DFT results

GeS2Se2Si [C2], neutral S_Se defect, 30-atom cell, from the pure elements by DFT-LDA -> formation energy -0.42 eV
Ta2W2GeSi7 [Imm2], neutral Si vacancy (site 4 of 7), 24-atom cell, from the pure elements by DFT (PBE) -> formation energy 2.86 eV
NbS4Ta [P-6m2], neutral Nb_Ta defect, 24-atom cell, from the pure elements by r2SCAN+SOC (remark: doubtful: it includes the strain energy of another functional's geometry) -> formation energy -0.16 eV
SSe4Zn5 [Cm], neutral Zn_i defect, 30-atom cell, from the pure elements by SevenNet-0 (machine-learned potential) -> formation energy 1.77 eV
YInN2 [R-3m], neutral Y vacancy, 28-atom cell, from the pure elements by WC (remark: doubtful: it includes the strain energy of another functional's geometry) -> formation energy 8.55 eV
Ge5Si [Cm], neutral Si_Ge defect (site 3 of 5), under +1.5% of biaxial strain in the (11-20) plane ({110} on the underlying cubic axes), 24-atom cell, Ge-rich by DFT (PBEsol) -> formation energy -0.11 eV
EuRu4P12 [Im-3], neutral Eu interstitial, 34-atom cell, from the pure elements by DFT-LDA -> formation energy 2.73 eV
Li2BrI [P3m1], neutral Li vacancy (next to 3 Br and 1 I), 36-atom cell, from the pure elements by PET-OMat-S+D3(BJ) (machine-learned potential) -> formation energy 2.96 eV
HfGeSi4N8 [I-4], neutral Li interstitial, 28-atom cell, from the pure elements by DFT (PBE) (remark: doubtful: it includes the strain energy of another functional's geometry) -> formation energy 2.16 eV
HfTiO4 [Pmc21], neutral Hf vacancy, 24-atom cell, from the pure elements by DFT (r2SCAN) (remark: doubtful) -> formation energy 15.70 eV
Sb2Se2Te, neutral Sb_Se defect in a sheet, 35-atom cell, from the pure elements by DFT (PBEsol) -> formation energy 1.07 eV
Ge2Pt6Si [P31m], neutral Si_Pt defect (11-fold site), 27-atom cell, from the pure elements by DFT-LDA -> formation energy 0.89 eV
Ag3AsCa3P2 [P3], neutral Va_P defect (next to 3 Ag and 6 Ca), 27-atom cell, from the pure elements by DFT (PBE) -> formation energy 3.20 eV
BiLa2O2 [I4/mmm], neutral O_i defect, 25-atom cell, from the pure elements by PBE+D3(BJ) (remark: doubtful: it includes the strain energy of another functional's geometry) -> formation energy -2.31 eV
C4Si3Sn [P-43m], neutral Va_Sn defect, 64-atom cell, from the pure elements by DFT (r2SCAN) -> formation energy 5.13 eV
CuW [P4/mmm], neutral H_i defect, 32-atom cell, Cu-rich by PET-MAD-S 1.6 (machine-learned potential) -> formation energy 0.48 eV
MoN2Nb [P-6m2], neutral Va_N defect, 48-atom cell, from the pure elements by DFT (r2SCAN) -> formation energy 0.41 eV
CSi [Amm2], neutral H_i defect, under +3% of biaxial strain in the (001) plane (on the ordered crystal's own axes), 32-atom cell, Si-rich by DFT (PBEsol) -> formation energy 0.88 eV
Cl9Cs3P2 [P-3m1], neutral Va_P defect, 28-atom cell, from the pure elements by vdW-DF-C09 (remark: doubtful: it includes the strain energy of another functional's geometry) -> formation energy 3.40 eV
CrSiTe3, neutral Va_Cr defect in a sheet, 30-atom cell, from the pure elements by DFT (PBE) (remark: doubtful: it includes the strain energy of another functional's geometry) -> formation energy 2.04 eV
O4TiW [P-421m], neutral Va_W defect, 24-atom cell, from the pure elements by DFT (PBEsol) -> formation energy 1.22 eV
As2GaIn4P3 [Cm], neutral P_As defect (site 2 of 2), 30-atom cell, from the pure elements by PET-OMat-S (machine-learned potential) -> formation energy -0.04 eV
CdMgS3Zn [P3m1], neutral Mg_Zn defect, 24-atom cell, from the pure elements by DFT (PBEsol) -> formation energy -1.30 eV
In4Al2PSb5 [P3m1], neutral Al-on-In antisite (site 1 of 4), 36-atom cell, from the pure elements by revTPSS (remark: doubtful: it includes the strain energy of another functional's geometry) -> formation energy -0.44 eV
Ga2SSe, neutral S_Se defect in a sheet, 32-atom cell, from the pure elements by DFT (PBEsol) -> formation energy -0.22 eV
Nb2WCN2 [Amm2], neutral Nb vacancy (next to 2 C and 4 N), 30-atom cell, from the pure elements by MACE-MPA-0 (machine-learned potential) -> formation energy 2.61 eV
Al2AsP [R3m], neutral Va_Al defect (next to 1 As and 3 P), 52-atom cell, from the pure elements by DFT (PBEsol) (remark: doubtful: it includes the strain energy of another functional's geometry) -> formation energy 4.85 eV
GeSiC2 [P-4m2], neutral Ge-on-Si antisite, 32-atom cell, from the pure elements by revTPSS (remark: doubtful: it includes the strain energy of another functional's geometry) -> formation energy 1.19 eV
Co8NbTi3 [P-4m2], neutral Va_Ti defect (next to 12 Co, 2 Nb and 2 Ti), 24-atom cell, from the pure elements by DFT (PBEsol) -> formation energy 2.98 eV
CoHfNiSi2 [C2/m], neutral Co_Hf defect, 30-atom cell, from the pure elements by DFT (r2SCAN) -> formation energy 3.38 eV
InO8V2Y [I-4], neutral Va_V defect (site 2 of 2), 24-atom cell, from the pure elements by rSCAN (remark: doubtful: it includes the strain energy of another functional's geometry) -> formation energy 16.08 eV
TiNiSi2 [P4/mmm], neutral Ni vacancy, 32-atom cell, from the pure elements by PET-OMat-S (machine-learned potential) -> formation energy 0.91 eV